First-principles data

| compound | symmetry | case | functional | remark | result |
|---|---|---|---|---|---|
| Al2SeS | - | freestanding sheet, using the Ga2SeS cell parameters | DFT (PBEsol) | - | mean nearest-neighbour (NN) spacing 2.390 Å; vertical height h between the lowest and highest atoms 4.798 Å; Al-site bond length averaged over the 4 nearest neighbours 2.436 Å |
| ScInPBr | P4mm | using the InScPI cell parameters | rev-vdW-DF2 | - | mean nearest-neighbour (NN) spacing 2.832 Å; Br-site bond length averaged over the 4 nearest neighbours 3.072 Å |
| VNbTi2S8 | Pmmm | applied [010]–[100] shear of +3% | DFT (PBE) | - | mean nearest-neighbour (NN) spacing 2.365 Å; minimum first-shell distance around S 2.319 Å; d_max from S to its first coordination shell 2.547 Å |
| Ge4S5Se3 | P3m1 | using the Sn4S5Se3 cell parameters | PBE+D3(BJ) | - | mean nearest-neighbour (NN) spacing 2.555 Å; Ge-site bond length averaged over the 6 nearest neighbours 2.558 Å |
| TiPtAl2 | Fm-3m | on the lattice of TiNiAl2 | DFT (PBE) | - | mean nearest-neighbour (NN) spacing 2.642 Å; Pt-site bond length averaged over the 8 nearest neighbours 2.642 Å |
| NiPdPtFe | R3m | +2% biaxial (10-10) strain at constant perpendicular cell length | DFT (PBEsol) | - | mean nearest-neighbour (NN) spacing 2.560 Å; minimum first-shell distance around Pt 2.663 Å; d_max from Pt to its first coordination shell 2.896 Å |
| AlBa3As3 | Cmce | applied [010]–[001] shear of +1.5% | DFT (PBE) | - | mean nearest-neighbour (NN) spacing 2.882 Å; minimum first-shell distance around As 2.532 Å; d_max from As to its first coordination shell 2.551 Å |
| W2CoTa | F-43m | +3% biaxial (001) strain at constant perpendicular cell length | DFT (PBEsol) | not the ground state | mean nearest-neighbour (NN) spacing 2.742 Å; minimum first-shell distance around W 2.742 Å; d_max from W to its first coordination shell 2.742 Å |
| C15 MgZn2 | Fd-3m | -3% biaxial strain in the (001) plane, other dimensions held | r2SCAN meta-GGA | - | mean nearest-neighbour (NN) spacing 2.640 Å; minimum first-shell distance around Zn 2.494 Å; d_max from Zn to its first coordination shell 2.533 Å |
| GeSiO4 | P63 | -1.5% biaxial (0001) strain at constant perpendicular cell length | DFT (PBE) | - | mean nearest-neighbour (NN) spacing 1.643 Å; minimum first-shell distance around Si 1.612 Å; d_max from Si to its first coordination shell 1.634 Å |
| hexagonal ZnS | - | +2% biaxial (10-10) strain at constant perpendicular cell length | DFT (PBE) | - | mean nearest-neighbour (NN) spacing 2.380 Å; minimum first-shell distance around Zn 2.380 Å; d_max from Zn to its first coordination shell 2.402 Å |
| Zn2SSe | P3m1 | +3% biaxial strain in the (11-20) plane, other dimensions held | r2SCAN meta-GGA | - | mean nearest-neighbour (NN) spacing 2.415 Å; minimum first-shell distance around Se 2.460 Å; d_max from Se to its first coordination shell 2.520 Å |